dangling bond of O3≡Si• type near the Si(001)/SiO2 interface, 3.1 Å into the a-SiO2 from interface 1 by r2SCAN (remark: one site in one model; the same calculation in HSE06 missed its lab check) -> effective correlation energy U (charge 0) 1.44 eV
interstitial O in amorphous In-Ga oxide (In:Ga = 3:1), at a site where it rests at charge 0 as a peroxide ion, with O bonded to Ga at 2.04 Å, In at 2.14 Å, and O bonded to In at 2.16 Å, In at 2.32 Å, In at 2.40 Å by DD-PBE0 (remark: a learned potential made the glass; not checked against measurements, and a related check on crystals missed; a single hole may be bound too weakly; one site in one model) -> effective correlation energy U -1.07 eV
nitrogen incorporated in place of oxygen in an amorphous Ga-Zn-O network (Ga-to-Zn ratio of 1 to 1), O site, originally CN = 4 with r(Ga–O) = 1.92, 1.96 Å and r(Zn–O) = 2.00, 2.21 Å by r2SCAN (remark: a learned potential made the glass; not checked against measurements, and a related check on crystals missed; a single hole may be bound too weakly; one site in one model; the holes would rather be in the valence band) -> effective correlation energy U 0.60 eV
nitrogen incorporated in place of oxygen in an amorphous In-Zn-O network (In-to-Zn ratio of 1 to 1), O site with initial bond lengths O–Zn = 1.93, 1.95, 2.18 Å and O–In = 2.05 Å by r2SCAN (remark: a learned potential made the glass; not checked against measurements, and a related check on crystals missed; a single hole may be bound too weakly; one site in one model; in a larger cell the conduction band may take its electrons) -> effective correlation energy U 0.36 eV
interstitial H near the interface of nitrided SiO2 on the polar faces of 4H-SiC, 1.0 Å into the 4H-SiC from interface 1, the Si face, (0001), of 4H-SiC against nitrided SiO2, bonded to 1 C + 1 Si at charge +1, bonded to 2 Si at charge -1 by HISS (remark: one site in one model; its depth differs with its charge; the same calculation in HSE06 missed its lab check) -> effective correlation energy U (charge 0) -0.38 eV
an O vacancy near the interface of HfO2/SiO2 on Si(001), 0.2 Å into the Si from interface 4, the lower (001) face of Si against SiO2, at a site bonded to 2 Si by HISS (remark: one site in one model; the same calculation in HSE06 missed its lab check) -> effective correlation energy U (charge -1) -1.29 eV
single N-for-O substitution in an amorphous oxide with cation composition In:Ga:Zn = 1:2:1, site: O, original bonds: O–Ga 1.82 Å, O–Ga 1.85 Å, O–Ga 2.09 Å by HSE06 (remark: a learned potential made the glass; not checked against measurements, and a related check on crystals missed; a single hole may be bound too weakly; one site in one model; includes a lasting rearrangement of the glass) -> effective correlation energy U -0.72 eV
interstitial O in amorphous InGaZnO4, at a site where it rests at charge 0 as a peroxide ion, with O bonded to Ga at 2.00 Å, Zn at 2.28 Å, and O bonded to Ga at 1.93 Å, Zn at 2.14 Å, In at 2.43 Å by HSE06 (relaxed in HSE06) (remark: a learned potential made the glass; not checked against measurements, and a related check on crystals missed; one site in one model; includes a lasting rearrangement of the glass; a lower form of another sort isn't counted) -> effective correlation energy U -1.32 eV
N occupying the oxygen site in a-In2O3, site: O, original bonds: O–In 2.07 Å, O–In 2.08 Å, O–In 2.14 Å by DD-PBE0 (remark: a learned potential made the glass; not checked against measurements, and a related check on crystals missed; a single hole may be bound too weakly; one site in one model) -> effective correlation energy U 0.56 eV
nitrogen incorporated in place of oxygen in an amorphous Ga-Zn-O network (Ga-to-Zn ratio of 5 to 1), O site, d(Ga–O) = 1.80, 1.83 Å and d(Zn–O) = 2.03 Å in the defect-free cell by HISS (remark: a learned potential made the glass; not checked against measurements, and a related check on crystals missed; a single hole may be bound too weakly; one site in one model) -> effective correlation energy U 0.26 eV
nitrogen incorporated in place of oxygen in an amorphous In-Zn-O network (In-to-Zn ratio of 1 to 2), at an O site originally bonded to Zn at 1.93 Å, Zn at 2.07 Å, Zn at 2.07 Å, Zn at 2.15 Å, Zn at 2.16 Å by HSE06 (remark: a learned potential made the glass; not checked against measurements, and a related check on crystals missed; a single hole may be bound too weakly; one site in one model) -> effective correlation energy U -0.37 eV
single N-for-O substitution in an amorphous oxide with cation composition In:Ga:Zn = 2:1:3, original O-site coordination: 1 Ga + 2 In at 1.89, 2.09 and 2.19 Å, respectively by HSE06 (remark: a learned potential made the glass; not checked against measurements, and a related check on crystals missed; a single hole may be bound too weakly; one site in one model; may include the glass's own relaxation) -> effective correlation energy U 0.02 eV
single N-for-O substitution in an amorphous oxide with cation composition In:Ga:Zn = 2:1:1, O site, d(Ga–O) = 1.86, 1.90 Å and d(In–O) = 2.05 Å in the defect-free cell by DD-PBE0 (remark: a learned potential made the glass; not checked against measurements, and a related check on crystals missed; a single hole may be bound too weakly; one site in one model) -> effective correlation energy U 0.95 eV
interstitial H near the interface of amorphous HfO2 on amorphous SiO2, 0.5 Å into the amorphous SiO2 from interface 2, bonded to 1 O at charge +1, bonded to 1 Si at charge -1 by TASK (remark: one site in one model; the H stays a proton, with its electrons on the stack's own atoms; the same calculation in HSE06 missed its lab check) -> effective correlation energy U (charge 0) -3.40 eV
peroxide defect formed by hole self-trapping (charge state +2) in amorphous In-Ga-Zn-O (In:Ga:Zn = 3:1:2), location: within a few Å of O (VBM site), original bonds: Ga 1.97 Å, Zn 1.97 Å, Zn 2.01 Å, Zn 2.03 Å by HISS (remark: a learned potential made the glass; not checked against measurements, and a related check on crystals missed; a single hole may be bound too weakly; one site in one model) -> effective correlation energy U -0.98 eV
N on O's site in amorphous In-Ga-Zn oxide (In:Ga:Zn = 3:1:1), at an O site originally bonded to Ga at 1.85 Å, Ga at 1.95 Å, In at 2.16 Å by DD-PBE0 (remark: a learned potential made the glass; not checked against measurements, and a related check on crystals missed; a single hole may be bound too weakly; one site in one model) -> effective correlation energy U 0.23 eV
interstitial oxygen in amorphous indium zinc oxide (In:Zn = 1:3), at a site where it rests at charge 0 as a peroxide ion, with O bonded to Zn at 2.00 Å, Zn at 2.08 Å, Zn at 2.22 Å, and O bonded to Zn at 2.04 Å, In at 2.13 Å, Zn at 2.13 Å by HISS (remark: a learned potential made the glass; not checked against measurements, and a related check on crystals missed; a single hole may be bound too weakly; one site in one model; a lower form of another sort isn't counted) -> effective correlation energy U -0.57 eV
O interstitial in amorphous In-Ga-Zn-O (In:Ga:Zn = 4:2:3), at a site where it rests at charge 0 as a peroxide ion, with O bonded to Ga at 1.89 Å, Zn at 2.09 Å, and O bonded to Ga at 2.05 Å, Zn at 2.25 Å, In at 2.40 Å by DD-PBE0 (remark: a learned potential made the glass; not checked against measurements, and a related check on crystals missed; a single hole may be bound too weakly; one site in one model) -> effective correlation energy U -1.55 eV
Si vacancy near the interface of pseudomorphic Si0.75Ge0.25 on Si(001), depth in Si0.75Ge0.25 = 7.6 Å relative to interface 1, first-shell neighbours 1×Ge, 3×Si by HSE06 (remark: one site in one model; this method missed its lab check) -> effective correlation energy U (charge +1) 0.06 eV, effective correlation energy U (charge 0) 0.71 eV, effective correlation energy U (charge -1) 0.18 eV
H interstitial near the GeO2–Ge(001) interface, depth of 0.8 Å in amorphous GeO2 from interface 1, 1 O neighbor(s) in charge state +1, 1 O neighbor(s) in charge state -1 by HSE06 (remark: one site in one model; includes a wider rearrangement of the stack; the H stays a proton, with its electrons on the stack's own atoms; this method missed its lab check) -> effective correlation energy U (charge 0) -0.48 eV
O interstitial in amorphous In-Ga-Zn-O (In:Ga:Zn = 5:1:3), site with a peroxo group for q = 0, binding Zn (2.03 Å) and two In (2.18, 2.65 Å) through one O, and two In (2.10, 2.16 Å) through the other by HSE06 (relaxed in HSE06) (remark: a learned potential made the glass; not checked against measurements, and a related check on crystals missed; one site in one model) -> effective correlation energy U -0.43 eV
self-trapped-hole peroxide center with net charge +2 in amorphous Ga-Zn mixed oxide ([Ga]:[Zn] = 1:5), on atoms up to a few Å from a valence-band-edge O atom initially bound to Zn (1.89 Å), Zn (1.90 Å) and Zn (1.92 Å) by HSE06 (remark: a learned potential made the glass; not checked against measurements, and a related check on crystals missed; a single hole may be bound too weakly; one site in one model) -> effective correlation energy U -0.15 eV
interstitial oxygen in amorphous gallium zinc oxide (Ga:Zn = 2:1), where, in charge state 0, a peroxide bond joins an O lying 1.86 and 1.92 Å from two Ga atoms to an O lying 2.04 Å from Ga and 2.11 Å from Zn by HSE06 (remark: a learned potential made the glass; not checked against measurements, and a related check on crystals missed; a single hole may be bound too weakly; one site in one model; a lower form of another sort isn't counted) -> effective correlation energy U -0.60 eV
peroxide defect formed by hole self-trapping (charge state +2) in amorphous In-Ga-Zn-O (In:Ga:Zn = 2:1:2), on atoms within a few Å of an O site at the top of the valence band, originally bonded to Ga at 1.90 Å, Zn at 1.94 Å, Zn at 2.04 Å, In at 2.11 Å by HISS (remark: a learned potential made the glass; not checked against measurements, and a related check on crystals missed; a single hole may be bound too weakly; one site in one model; includes a lasting rearrangement of the glass) -> effective correlation energy U -0.97 eV
single N-for-O substitution in an amorphous oxide with cation composition In:Ga:Zn = 2:3:1, O site, originally CN = 4 with r(Ga–O) = 1.86, 2.06 Å and r(In–O) = 2.20, 2.23 Å by HSE06 (remark: a learned potential made the glass; not checked against measurements, and a related check on crystals missed; a single hole may be bound too weakly; one site in one model) -> effective correlation energy U -0.61 eV
a-Al2O3/a-In3GaZn2O8 interface with a nearby oxygen vacancy, z = 6.8 Å into a-In3GaZn2O8 (z = 0 at interface 1), bonding neighbors: 1 Ga, 1 In, 2 Zn by HISS (remark: one site in one model; includes a wider rearrangement of the stack; not converged with the cell's size; an unsure charge correction; a lower structure may be missing; the same calculation in HSE06 missed its lab check) -> effective correlation energy U (charge +1) -0.67 eV
nitrogen incorporated in place of oxygen in an amorphous In-Zn-O network (In-to-Zn ratio of 2 to 1), 4-fold O site, pre-defect In–O distances 2.10/2.18/2.26/2.26 Å by r2SCAN (remark: a learned potential made the glass; not checked against measurements, and a related check on crystals missed; a single hole may be bound too weakly; one site in one model) -> effective correlation energy U -0.42 eV
peroxide defect formed by hole self-trapping (charge state +2) in amorphous In-Ga-Zn-O (In:Ga:Zn = 3:2:1), on atoms within a few Å of an O site at the top of the valence band, originally bonded to Ga at 1.96 Å, Zn at 1.97 Å, Zn at 2.04 Å, In at 2.32 Å by HISS (remark: a learned potential made the glass; not checked against measurements, and a related check on crystals missed; a single hole may be bound too weakly; one site in one model) -> effective correlation energy U -0.53 eV
Si vacancy near the HfO2/Si(001) interface, Si region, 1.7 Å from its upper (001) boundary with HfO2 (interface no. 1), 4 Si in the site's first coordination shell by r2SCAN (remark: one site in one model; the carrier is trapped on other atoms nearby; not converged with the cell's size; the same calculation in HSE06 missed its lab check) -> effective correlation energy U (charge -1) 0.39 eV
N occupying the oxygen site in a-Ga2O3, site: O, original bonds: O–Ga 1.79 Å, O–Ga 1.86 Å, O–Ga 1.98 Å by r2SCAN (remark: a learned potential made the glass; not checked against measurements, and a related check on crystals missed; a single hole may be bound too weakly; one site in one model) -> effective correlation energy U 1.13 eV
interstitial O near the interface of amorphous HfO2 on amorphous In3GaZn2O8, 5.8 Å into the amorphous In3GaZn2O8 from interface 2, bonded to 1 O at charge +2, bonded to 1 Ga + 2 In + 1 Zn at charge -2 by r2SCAN (remark: one site in one model; includes a wider rearrangement of the stack; the defect moves or rebonds away from this site; not converged with the cell's size; the same calculation in HSE06 missed its lab check) -> effective correlation energy U (charge +1) -0.16 eV
O vacancy near the SiO2/Si0.5Ge0.5(001) interface, with Si0.5Ge0.5 strained to Si, within a-SiO2, 0.7 Å beyond interface 2, first shell of 2 Si by TASK (remark: one site in one model; includes a wider rearrangement of the stack; the carrier is trapped on other atoms nearby; not converged with the cell's size; the same calculation in HSE06 missed its lab check) -> effective correlation energy U (charge -1) -1.52 eV